Computed values

r2SCAN meta-GGA gives monoclinic As1 P1 U2 (space group P2/m) a volume of 24 Å3/atom. r2SCAN meta-GGA predicts that NpVB4 (space group P6/mmm) has a volume of 9 Å3/atom. r²SCAN+rVV10 predicts that monoclinic Hf1 Se4 Th1 (space group P2/c) has a volume of 29 Å3/atom. r2SCAN meta-GGA predicts that trigonal Ca1 F6 Pb2 (space group P-3) has a volume of 15 Å3/atom. DFT-LDA gives monoclinic I1 N1 Zr1 (space group P21/m) a volume of 23 Å3/atom. r2SCAN meta-GGA gives rhombohedral C5 Sc3 Ti2 (space group R-3m) (no spin) a volume of 12 Å3/atom. r2SCAN meta-GGA gives tetragonal Ba1 Cu1 Ge3 (space group I4mm) a volume of 21 Å3/atom. r²SCAN+U predicts that trigonal Ba1 Ni1 O6 Os1 (space group P312) has a volume of 15 Å3/atom.